Calculated properties

formula	symmetry	case	method	result
Sr2Pb4(OH)2S5	R-3m	-	r²SCAN+rVV10	density 6.08 g/cm³; energy above competing phases 33 meV/atom; cohesive energy 4.12 eV/atom
Na₂Cd₁₅Si₈O₃₂	P-1, No. 2	neutral cadmium vacancy, in the cadmium-rich limit	r2SCAN meta-GGA	defect formation energy 3.7 eV
CdSb₂O₆	P321, No. 150	-	r²SCAN for the defects, against the other code's G0W0 band edges	p-type doping limit above G0W0's valence-band top 2.22 eV; n-type doping limit below G0W0's conduction-band bottom -1.45 eV
lanthanum palladium oxide (LaPd₃O₄)	Pm-3n, No. 223	-	r2SCAN meta-GGA	volume 13 Å³/atom
lithium copper oxide (LiCuO)	I4/mmm, No. 139	-	r2SCAN meta-GGA	density 4.27 g/cm³; cohesive energy 4.07 eV/atom
Lu₆PdGe₂Si₈	Pmm2, No. 25	helium in an interstitial position	r2SCAN meta-GGA	binding energy of one added He atom -1.48 eV; volume that one added He atom takes up 5.6 Å³; change of the cell's net moment with one He atom added 0.00 μB
TiNbSe4	P2/m	-	r²SCAN+D4	shear modulus 26 GPa; Young's modulus 63 GPa
hafnium zirconium aluminum nitride (Hf₂ZrAlN)	Cmcm, No. 63	(130) face	the study of adsorption in BEEF-vdW (on RPBE's structures)	spread of the adsorption energy of O over BEEF-vdW's ensemble 0.28 eV
Chevrel-phase YMo₆S₈	R-3, No. 148	-	r2SCAN meta-GGA	density 5.60 g/cm³; energy above competing phases -29 meV/atom; cohesive energy 5.17 eV/atom; states at Fermi level 0.37 per eV per atom
Ca₂AsI (0001)	R-3m, No. 166	-	r2SCAN meta-GGA	surface energy 0.3 J/m2
manganese platinum iodide (MnPtI₄)	P4₂/mcm, No. 132	-	r²SCAN+U+rVV10	calculated least direct gap 1.45 eV; calculated band gap with spin-orbit coupling 0.90 eV
intermetallic LaNi₃	R-3m, No. 166	-	r²SCAN+rVV10	calculated band gap 0.0 eV